| Compound | Case | Method | Remark | Binding energy Eb of the carbon 1s level with respect to the vacuum level of the surface without adsorbates (calibrated to one measured line) [eV] |
|---|---|---|---|---|
| SiO₂ (amorphous, dried, strained and exposed Si, free OH: 1.4/nm²) | C atom (in C2H5S; bonded to 2 H, C and S) of reacted EtSH (split into C2H5S (on Si) and H (on O)), θ = 0.69 nm⁻² | PBEsol ΔSCF on r2SCAN+rVV10 geometries | its lab check passed, but had no case like this; one small patch, and a learned potential made the glass; the surface is metastable, as it has a lower form; other products may be lower | 290.87 |